DFT results

At the hybrid DFT (HSE06) level, a germanium–nitrogen defect pair (Ge_Y–N_O) in cubic yttrium oxide (lowest-energy configuration for each charge state) (remark: not checked against measurements) shows an Ω_rel at q = 0 of -9.1 Å^3, a min. slope of formation energy vs. (001) biaxial tensile strain across orientational variants of the defect, charge 0 of 52 meV/%, a max. slope of formation energy vs. (001) biaxial tensile strain across orientational variants of the defect, charge 0 of 106 meV/%, a minimum ∂E_form/∂ε over orientations, uniaxial tension along [110] with lateral relaxation, charge state 0 of -6 meV/% and a dE_f/dε for uniaxial stress ∥ [110] (ε > 0 in tension, q = 0, max. over orientations) of 47 meV/%. At the DFT (r2SCAN) level, an yttrium–vacancy defect pair (Y_La–V_O) in hexagonal lanthanum oxide (space group P-3m1) (lowest-energy configuration for each charge state) (remark: not checked against measurements) shows a relaxation volume in charge state +2 with the Fermi level at the valence band maximum of -2.6 Å^3, a relaxation volume of the defect with charge +2, electron chemical potential at the CBM of -2.0 Å^3, a formation energy shift per percent of tensile biaxial (001) strain, q = +2, at E_F = E_V of 158 meV/% and a ∂E_form/∂ε for [100] uniaxial loading with free lateral relaxation, tensile strain positive, charge +2, Fermi energy at the VBM of 30 meV/%.